First-principles data

1. GaAlAs2 (P-4m2) with C on 6.25% of the Ga sites (6.8×10²⁰ cm⁻³), ordered alloy, periodic array of neutral dopants, at the undoped r2SCAN lattice, no spin-orbit coupling: r2SCAN (remark: not checked against measurements) calculated mean energy of the majority-spin impurity band in the gap (above the valence band edge) 1.04 eV, calculated bottom of the majority-spin impurity band in the gap (above the valence band edge) 0.51 eV, calculated top of the majority-spin impurity band in the gap (above the valence band edge) 1.19 eV, filling of the majority-spin impurity band in the gap 73 %, share on C of the majority-spin impurity band in the gap 20 %, share on C's neighbors of the majority-spin impurity band in the gap 35 %